First-principles data

| Crystal | Symmetry | System | Theory | Atomic volume [Å³ per atom] |
|---|---|---|---|---|
| Ag₂MgSiTe₄ | I4̄2m | -0.5% uniaxial strain along [110] | GGA-PBEsol | 30.4 |